Task: estimate the DFT-HSE06 result for the B_Hf defect in monoclinic HfO₂ (charge 0, spin 1/2, about C1 symmetry, nucleus: O with 3 Hf at 2.11 to 2.23 Å and 1 O at 2.19 Å, with the most spin).
Answer: principal component of A(¹⁷O) with the smallest absolute value 65.7 MHz, ¹⁷O principal hyperfine coupling constant (middle by magnitude) 66.1 MHz, oxygen-17 hyperfine interaction tensor eigenvalue farthest from zero -247 MHz and core-polarization contribution to the ¹⁷O isotropic hyperfine coupling constant 89.7 MHz

Q: What does DFT-HSE06 give for a nearest-neighbor Sn_Si–N_O pair in alpha-quartz SiO₂ (P3₂21, no. 154) (charge 0, spin 1/2, about C1 symmetry, nucleus: O with 2 Si at 1.62 Å, 2.79 Å from the atom with the most spin)?
A: The principal component of A(¹⁷O) with the smallest absolute value is -2.04 MHz, the ¹⁷O principal hyperfine coupling constant (middle by magnitude) is 2.21 MHz, the oxygen-17 hyperfine interaction tensor eigenvalue farthest from zero is 2.70 MHz and the core-polarization contribution to the ¹⁷O isotropic hyperfine coupling constant is 1.04 MHz.

Task: estimate the DFT-HSE06 result for Mg on Al's site next to interstitial H in alpha-Al2O3 (R-3c) (charge +2, spin 1, about C1 symmetry, nucleus: O with 3 Al at 1.90 to 1.99 Å, with the most spin).
Answer: principal component of A(¹⁷O) with the smallest absolute value 31.7 MHz, ¹⁷O principal hyperfine coupling constant (middle by magnitude) 34.9 MHz, oxygen-17 hyperfine interaction tensor eigenvalue farthest from zero -149 MHz and core-polarization contribution to the ¹⁷O isotropic hyperfine coupling constant 52.2 MHz

Task: estimate the DFT-HSE06 result for Ge on Hf's site in HfSiO4 (I41/amd) (charge -1, spin 1/2, about C2v symmetry, nucleus: O with 1 Si at 1.62 Å, 1 Ge at 2.17 Å and 1 Hf at 2.18 Å, 2.17 Å from the atom with the most spin, mean of 2 alike) (remark: this charge is never the stable one).
Answer: principal component of A(¹⁷O) with the smallest absolute value -82.0 MHz, ¹⁷O principal hyperfine coupling constant (middle by magnitude) -82.2 MHz, oxygen-17 hyperfine interaction tensor eigenvalue farthest from zero -119 MHz and core-polarization contribution to the ¹⁷O isotropic hyperfine coupling constant 8.96 MHz

Task: estimate the DFT-HSE06 result for B on Ge's site in alpha-quartz GeO2 (P3121) (charge +1, spin 1, about C1 symmetry, nucleus: O with 1 B at 1.44 Å and 1 Ge at 1.81 Å, 2.41 Å from the atom with the most spin) (remark: a lower, rearranged state exists).
Answer: principal component of A(¹⁷O) with the smallest absolute value 0.10 MHz, ¹⁷O principal hyperfine coupling constant (middle by magnitude) 20.7 MHz, oxygen-17 hyperfine interaction tensor eigenvalue farthest from zero -71.5 MHz and core-polarization contribution to the ¹⁷O isotropic hyperfine coupling constant 32.0 MHz

Task: estimate the DFT-HSE06 result for a nearest-neighbor v_O–Al_Hf pair in ordered Hf₀.₅Zr₀.₅O₂ (Pc, no. 7) (polar orthorhombic phase, Hf and Zr in alternate (001) planes, charge 0, spin 1/2, on the O site with 2 Hf and 2 Zr at a mean 2.19 Å, about C1 symmetry, nucleus: O with 1 Al at 2.01 Å, 2 Zr at 2.19 to 2.46 Å and 1 Hf at 2.21 Å, 2.21 Å from the atom with the most spin).
Answer: principal component of A(¹⁷O) with the smallest absolute value -5.91 MHz, ¹⁷O principal hyperfine coupling constant (middle by magnitude) -6.05 MHz, oxygen-17 hyperfine interaction tensor eigenvalue farthest from zero -12.4 MHz and core-polarization contribution to the ¹⁷O isotropic hyperfine coupling constant 1.31 MHz

Q: What does DFT-HSE06 give for a nearest-neighbor v_Zn–Al_Ga pair in InGaZnO₄ (P2/m, no. 10) (Ga and Zn ordered in rows, charge -1, spin 1/2, about C1 symmetry, nucleus: O with 2 Ga at 1.87 to 2.15 Å and 2 Zn at 2.00 to 2.03 Å, 2.54 Å from the atom with the most spin) (remark: this charge is never the stable one)?
A: The principal component of A(¹⁷O) with the smallest absolute value is 2.38 MHz, the ¹⁷O principal hyperfine coupling constant (middle by magnitude) is 2.58 MHz, the oxygen-17 hyperfine interaction tensor eigenvalue farthest from zero is -35.5 MHz and the core-polarization contribution to the ¹⁷O isotropic hyperfine coupling constant is 10.5 MHz.

Task: estimate the DFT-HSE06 result for C on N's site next to a vacancy of N in Si2N2O (Cmc21) (charge -1, spin 1/2, about C1 symmetry, nucleus: O with 2 Si at 1.62 to 1.64 Å, 1.64 Å from the atom with the most spin).
Answer: principal component of A(¹⁷O) with the smallest absolute value -25.0 MHz, ¹⁷O principal hyperfine coupling constant (middle by magnitude) -25.8 MHz, oxygen-17 hyperfine interaction tensor eigenvalue farthest from zero -45.3 MHz and core-polarization contribution to the ¹⁷O isotropic hyperfine coupling constant 4.68 MHz

Task: estimate the DFT-HSE06 result for N on O's site next to a vacancy of Ga in beta-Ga2O3 (C2/m) (charge +3, spin 1/2, on the Ga site with 4 O at a mean 1.84 Å and the O site with 3 Ga at a mean 1.91 Å, about Cs symmetry, nucleus: O with 1 N at 1.32 Å, 1.32 Å from the atom with the most spin).
Answer: principal component of A(¹⁷O) with the smallest absolute value -2.88 MHz, ¹⁷O principal hyperfine coupling constant (middle by magnitude) -6.86 MHz, oxygen-17 hyperfine interaction tensor eigenvalue farthest from zero -91.1 MHz and core-polarization contribution to the ¹⁷O isotropic hyperfine coupling constant 20.8 MHz

Task: estimate the DFT-HSE06 result for a nearest-neighbor v_In–Sn_In pair in bixbyite In₂O₃ (Ia3̄, no. 206) (charge -1, spin 1/2, on the In site with 6 O at a mean 2.18 Å and the In site with 6 O at a mean 2.19 Å, about C1 symmetry, nucleus: O with 4 In at 2.17 to 2.26 Å, 2.73 Å from the atom with the most spin) (remark: this charge is never the stable one).
Answer: principal component of A(¹⁷O) with the smallest absolute value 3.75 MHz, ¹⁷O principal hyperfine coupling constant (middle by magnitude) 3.97 MHz, oxygen-17 hyperfine interaction tensor eigenvalue farthest from zero -22.2 MHz and core-polarization contribution to the ¹⁷O isotropic hyperfine coupling constant 7.22 MHz

Task: estimate the DFT-HSE06 result for the As_O defect in monoclinic ZrO₂ (charge +2, spin 1/2, on the O site with 3 Zr at a mean 2.09 Å, about C1 symmetry, nucleus: O with 4 Zr at 2.14 to 2.31 Å, 2.81 Å from the atom with the most spin) (remark: this charge is never the stable one).
Answer: principal component of A(¹⁷O) with the smallest absolute value -11.9 MHz, ¹⁷O principal hyperfine coupling constant (middle by magnitude) -12.0 MHz, oxygen-17 hyperfine interaction tensor eigenvalue farthest from zero -30.3 MHz and core-polarization contribution to the ¹⁷O isotropic hyperfine coupling constant 4.76 MHz